Computed values

| Formula | Symmetry | System | Method | Result | lab value |
|---|---|---|---|---|---|
| monoclinic KVO2(SO4)·3H2O | P21 | - | r2SCAN+rVV10 | ρ 2.49 g cm⁻³; signed distance to the hull of all other phases (positive above) 1 meV atom⁻¹; cohesive energy Ec 4.30 eV atom⁻¹ | - |
| tetragonal CsPdGa4Ge2 | P4/mmm | - | r2SCAN+rVV10 | V/N 20.9 Å³/atom | - |
| trigonal Li2MgPd2 | P-3m1 | - | DFT (r2SCAN) | ρ 4.74 g cm⁻³; signed distance to the hull of all other phases (positive above) 148 meV atom⁻¹; cohesive energy Ec 2.96 eV atom⁻¹; total DOS at the Fermi energy 0.28 per eV per atom | - |
| monoclinic Na2La14Ge7Te8 | C2/m | - | DFT (r2SCAN) | bulk modulus 46 GPa | - |
| cubic CoSc2O4 | Fd-3m | neutral V_O defect | r2SCAN+U+rVV10 | change in net magnetic moment per vacancy 0.00 Bohr magnetons | - |
| tetragonal BaGa2Se4 | I422 | - | r2SCAN+rVV10 | formation enthalpy -1.27 eV atom⁻¹ | - |
| trigonal YGeTe | P-3m1 | - | r2SCAN+rVV10 | formation enthalpy -0.97 eV atom⁻¹ | - |
| rhombohedral HfNbN2 | R-3m | - | DFT (PBEsol) | bulk modulus 310 GPa | - |
| spinel magnesium scandium selenide | - | - | r2SCAN+rVV10 | ρ 4.14 g cm⁻³; signed distance to the hull of all other phases (positive above) 0 meV atom⁻¹; cohesive energy Ec 4.83 eV atom⁻¹ | - |
| trigonal In2Al2Si11C11O6 | P3m1 | - | r2SCAN+rVV10 | ρ 3.98 g cm⁻³; signed distance to the hull of all other phases (positive above) 214 meV atom⁻¹; cohesive energy Ec 6.17 eV atom⁻¹ | - |
| monoclinic dialuminium titanium pentaoxide | P2/m | - | DFT (r2SCAN) | formation enthalpy -3.29 eV atom⁻¹ | Al2TiO5 (Cmcm): formation enthalpy = -2625.5 kJ/mol (298 K) |
| rutile titanium(IV) oxide | - | ion: H, by: interstitial, directions: 1 | HSE06 (on a learned potential's structures, which DFT didn't relax again where its forces were small, with any size correction from that potential's own relaxations, and in HSE06's lattice) | hydrogen interstitial migration energy along the most favorable pathway (HSE06) 0.74 eV | - |
| hexagonal ZrNi5 | P6/mmm | double counting: fixed, kelvin: 600, wavelength: 633 | r2SCAN+DMFT at 600 K with a fixed double counting | paramagnetic gap from the DMFT optics calculation 0.0 eV; reflectivity at 633 nm (DMFT) 65 %; optical absorption coefficient α at λ = 633 nm (DMFT) 81.8 per μm; DMFT optical spectral weight below 0.5 eV relative to band theory 85 %; solar absorptance αs of the smooth metallic surface (DMFT) 35 %; light transmittance τv (metal film, thickness 10 nm, DMFT) 23 % | ZrNi5 (AuBe5 type, F-43m): band gap = 0 eV (a metal, no gap) |
| MgAuGa | F-43m | - | DFT (r2SCAN) | modulus of rigidity (G) 22 GPa; Young's modulus 60 GPa | - |
| tetragonal Li4Zn2GaNbS8 | P-42m | - | DFT (r2SCAN) | ρ 2.91 g cm⁻³; signed distance to the hull of all other phases (positive above) 97 meV atom⁻¹; cohesive energy Ec 3.76 eV atom⁻¹ | - |
| (001)-oriented orthorhombic AgSe surface | Cmcm | - | DFT (r2SCAN) | γ_surf 0.30 J m-2 | - |
| Hf6Al3Ge7Te2 | I-4m2 | (001) surface | r2SCAN+rVV10 | work function Φ 4.87 eV | - |
| hexagonal Ru14B9 | P63/mmc | - | DFT (r2SCAN) | bulk modulus 323 GPa | - |
| tetragonal BaLa3Sb2Te2 | P4/mmm | - | r2SCAN+rVV10 | V/N 36.2 Å³/atom | - |
| half-Heusler MnCoSb | F-43m | - | DFT (r2SCAN) | maximum magnetic moment on an individual atom 3.69 Bohr magnetons; μ_0M_s 0.73 T; spin polarization ratio at the Fermi energy (absolute value) 68 %; magnetic energy difference ΔE = E_other − EFM (lowest-energy other order) 9 meV per magnetic atom | saturation moment per atom = 1.4 μB (C1b) |
| Ca2Y2Bi3 | R-3m | - | r2SCAN+rVV10 | net spin moment 0.14 Bohr magnetons per atom | - |
| (010)-oriented orthorhombic GaGe2Si15Te2 surface | Cmc21 | - | r2SCAN+D4 | γ_surf 1.47 J m-2 | - |
| Mg4TeSe3 | I-42m | Zn on Mg's site | r2SCAN+rVV10, against HSE06's band edges | donor level below the CBM 3.02 eV; min(ET − EV, EC − ET) for the deepest defect level 0.29 eV; defect luminescence band maximum 2.50 eV; classical carrier capture barrier ΔEb 3.04 eV | - |
| monoclinic LiAg3Ti2O6 | C2/m | - | DFT (r2SCAN) | bulk modulus 124 GPa | - |